Computed values

According to rev-vdW-DF2, Ru(dmpd)2 adsorbed on Ru(0001) precovered with 7.5 O per nm² (1.59 nm² cell, dmpd: 2,4-dimethylpentadienyl) (remark: this method missed its lab check on clean surfaces) has a surface binding energy of the adsorbate, Eb (negative if bound) of -1.12 eV and a weakening of adsorption relative to the clean surface (positive if weaker) of 0.00 eV.
According to ωB97M-V//r²SCAN+rVV10, CO on the chlorinated monoclinic HfO2(-111) slab, terminal Cl at 2.3 nm⁻² and bridging Cl at 6.9 nm⁻² (undissociated, 0.76 molecules/nm²) (remark: not checked against measurements) has an adsorption energy, negative when adsorption is favourable of -0.17 eV.
According to RPA@PBEsol//r²SCAN+rVV10, InMe3 adsorbed on amorphous SiO2 with 4.1 OH per nm² (undissociated, 0.69 molecules/nm²) (remark: not checked against measurements; one small patch, and a learned potential made the glass; the surface is metastable, as it has a lower form) has an adsorption energy, negative when adsorption is favourable of -0.58 eV.
According to RPA+rSE@PBEsol//r²SCAN+rVV10, NH3 on amorphous Al2O3 with fluorine at 7.2 per nm² (undissociated, 0.90 molecules/nm²) (remark: not checked against measurements; one small patch, and a learned potential made the glass; the surface is metastable, as it has a lower form; a bond of the surface opens) has an adsorption energy, negative when adsorption is favourable of -1.71 eV.
According to rev-vdW-DF2//r²SCAN+rVV10, COS adsorbed on Si0.5Ge0.5(100)-(2×1), with one H on each dimer atom (coverage 0.82 per nm², intact) (remark: not checked against measurements; one random arrangement of the alloy) has an adsorption energy, negative when adsorption is favourable of -0.20 eV.
According to rev-vdW-DF2//r²SCAN+rVV10, Si(100)-(2×1) with one F on each dimer atom and adsorbed AsH3 (undissociated, 0.85 molecules/nm²) (remark: not checked against measurements) has an adsorption energy, negative when adsorption is favourable of -0.21 eV.
According to optB88-vdW//rev-vdW-DF2, adsorbed SiH2I2 on Mo(111) (remark: the same calculation in rev-vdW-DF2 missed its lab check; some starts fell apart, so it may be short-lived) has a surface binding energy of the adsorbate, Eb (negative if bound) of -1.34 eV and a reaction energy to form it from the gases HI, SiH4 and H2 of -2.70 eV.